Calculated properties

amorphous In-Ga oxide (In:Ga = 3:1), O atom (bonded to 3 In and 1 Ga; 3.43 Å from the defect) at interstitial H (charge -1; as a hydroxyl; nearest metals In at 2.5 Å, In at 2.5 Å, In at 2.8 Å, In at 3.0 Å and In at 3.3 Å) | HSE06 on r2SCAN geometries (remark: such values missed their lab check; a learned potential made the glass; it may ionize in a larger cell; metals trap two of the electrons, and in HSE06 such forms are almost never as stable as charge +1; includes a lasting rearrangement of the glass) | NQCC C_Q for ¹⁷O -3.18 MHz
amorphous Ga-Zn-O with Ga:Zn = 1:5, O atom (bonded to 4 Zn; 3.59 Å from the defect) (the lower in coupling of 2 such) at interstitial H (charge -1; as a hydroxyl; nearest metals Zn at 2.3 Å, Zn at 2.5 Å, Zn at 2.8 Å, Zn at 3.0 Å and Zn at 3.4 Å) | HSE06 on r2SCAN geometries (remark: such values missed their lab check; a learned potential made the glass; metals trap two of the electrons, and in HSE06 such forms are almost never as stable as charge +1; includes a lasting rearrangement of the glass) | NQCC C_Q for ¹⁷O -2.53 MHz
non-crystalline In–Ga–Zn oxide with [In]:[Ga]:[Zn] = 3:2:1, O atom (bonded to 2 In and 1 Ga; 3.47 Å from the defect) at an O vacancy (charge 0; the missing O was bonded to 3 In; nearest metals In at 1.9 Å, In at 1.9 Å, In at 2.5 Å, In at 3.0 Å and Ga at 3.4 Å) | LAK on r2SCAN geometries (remark: such values missed their lab check; a learned potential made the glass) | NQCC C_Q for ¹⁷O 4.08 MHz
amorphous In-Zn-O with In:Zn = 1:3, O atom (bonded to 4 Zn at 1.91 to 1.99 Å), defect-free quenched configuration #7 | r2SCAN with semicore states (remark: such values missed their lab check; a learned potential made the glass) | NQCC C_Q for ¹⁷O 2.96 MHz
amorphous In-Ga-O with In:Ga = 1:5, O atom (bonded to 1 In and 2 Ga; 3.01 Å from the defect) at interstitial H (charge -1; as H on metal; nearest metals Ga at 1.6 Å, Ga at 1.9 Å, Ga at 2.6 Å, Ga at 2.9 Å and Ga at 3.0 Å) | r2SCAN (remark: such values missed their lab check; a learned potential made the glass; usually not the lowest form at this charge) | NQCC C_Q for ¹⁷O 6.09 MHz | quadrupolar asymmetry parameter ηQ 0.74
amorphous Ga-Zn-O with Ga:Zn = 1:1, O atom (bonded to 3 Ga at 1.85 to 1.95 Å), defect-free quenched configuration #7 | LAK on r2SCAN geometries (remark: such values missed their lab check; a learned potential made the glass) | NQCC C_Q for ¹⁷O 4.09 MHz
amorphous In-Zn-O with In:Zn = 1:5, O atom (bonded to 2 In and 2 Zn; 3.08 Å from the defect) at interstitial H (charge +1; as a hydroxyl; nearest metals Zn at 2.2 Å, Zn at 2.3 Å, Zn at 2.4 Å, Zn at 2.5 Å and Zn at 2.6 Å) | r2SCAN (remark: such values missed their lab check; a learned potential made the glass) | NQCC C_Q for ¹⁷O 2.31 MHz | quadrupolar asymmetry parameter ηQ 0.60
amorphous Ga₂O₃ (a-Ga₂O₃), O atom (bonded to 3 Ga; 2.72 Å from the defect) at an O vacancy with one H 2.3 Å away (charge -1; as H on metal; the missing O was bonded to 3 Ga; the metals nearest to the vacant site are Ga at 1.0 Å, Ga at 1.7 Å, Ga at 3.0 Å, Ga at 3.5 Å and Ga at 3.6 Å) | r2SCAN (remark: such values missed their lab check; a learned potential made the glass; metals trap two of the electrons; includes a lasting rearrangement of the glass) | NQCC C_Q for ¹⁷O 5.83 MHz | quadrupolar asymmetry parameter ηQ 0.43